alpha-quartz SiO2 (space group P3221), As on Si's site next to Mg on Si's site, charge 0, spin 1/2, about C1 symmetry, nucleus: O with 1 Si at 1.61 Å and 1 Mg at 1.90 Å, with the most spin; r²SCAN on HSE06 geometries (remark: HSE06, which gave the structure, may spread the hole too far; in a test radical the isotropic part was over 25% off the all-electron value); ¹⁷O A_iso -59.2 MHz; ¹⁷O dipolar hyperfine coupling T (A∥ = a_iso + 2T) -81.6 MHz
monoclinic HfO2 (space group P21/c), Co on Hf's site, charge 0, spin 5/2, about C1 symmetry, nucleus: O with 1 Co at 1.85 Å and 2 Hf at 2.09 to 2.16 Å, 1.85 Å from the atom with the most spin; HSE06 (remark: a lower, rearranged state exists); ¹⁷O A_iso -17.9 MHz; ¹⁷O dipolar hyperfine coupling T (A∥ = a_iso + 2T) 3.66 MHz; ¹⁷O NQCC -1.98 MHz; nuclear quadrupole coupling asymmetry η 0.77; ∫(ρ↑ − ρ↓) dV over the atom's Voronoi cell 0.313 electrons; net s-electron spin within the atom's projector augmented-wave sphere 0.012 electrons